crystal & symmetry & case & functional & remark & result \\
\hline
B2 nickel monoaluminide & - & neutral nickel vacancy defect, calculated in a cell of 32 atoms & PBE & - & density of states within about 0.4 eV of the Fermi energy 0.427 states/eV per atom \\
titanium monosilicide & Cmmm & - & r2SCAN & - & density of states within about 0.4 eV of the Fermi energy 0.535 states/eV per atom \\
V$_{2}$NbB$_{2}$C & P$\bar{3}$m1 & - & RPBE & - & density of states within about 0.4 eV of the Fermi energy 0.378 states/eV per atom; ΔH$_{mix}$ relative to V$_{2}$NbC$_{3}$ (P$\bar{3}$m1) and V$_{2}$NbB$_{3}$ (P$\bar{3}$m1) 9.062 meV atom⁻¹ \\
CuSn$_{3}$O$_{4}$ & - & 2D slab & PBEsol & - & density of states within about 0.4 eV of the Fermi energy 0.249 states/eV per atom \\
1T-TaS2 & P-3m1 & - & rev-vdW-DF2 & - & density of states within about 0.4 eV of the Fermi energy 0.465 states/eV per atom \\
HfZrTi2Si8 & C2 & - & PBEsol & doubtful: it relaxed to a cell whose proportions differ from the given one's by over 8% & density of states within about 0.4 eV of the Fermi energy 0.273 states/eV per atom \\
SnSiGe$_{2}$ & R3m & neutral germanium vacancy defect (next to 1 Si and 3 Sn), calculated in a cell of 28 atoms & PBE & - & density of states within about 0.4 eV of the Fermi energy 0.225 states/eV per atom \\
PtCuAl$_{4}$ & R$\bar{3}$m & germanium-on-aluminum substitution (4-fold site), site fraction 1/16 & r2SCAN+D3(BJ) & - & density of states within about 0.4 eV of the Fermi energy 0.317 states/eV per atom \\
HfZr$_{2}$N$_{3}$ & P$\bar{3}$m1 & - & PBEsol & - & density of states within about 0.4 eV of the Fermi energy 0.308 states/eV per atom; arithmetic mean of the Voigt and Reuss shear moduli 165.8 GPa; Young's modulus (Voigt–Reuss–Hill average) 414.3 GPa; elastic stiffness c11 485.2 GPa; elastic stiffness c12 151.4 GPa; elastic stiffness c13 191.4 GPa \\
Ti$_{2}$CuAl & Pmmm & neutral copper antisite on the aluminum site, calculated in a cell of 32 atoms & WC & - & density of states within about 0.4 eV of the Fermi energy 0.974 states/eV per atom \\
Zr$_{3}$TiN$_{4}$ & Pmmm & neutral hydrogen interstitial, calculated in a cell of 32 atoms & LDA & - & density of states within about 0.4 eV of the Fermi energy 0.353 states/eV per atom \\
MnP-type IrSi & Pnma & As substituting for Si, 1 in 16 & r2SCAN & doubtful & density of states within about 0.4 eV of the Fermi energy 0.357 states/eV per atom \\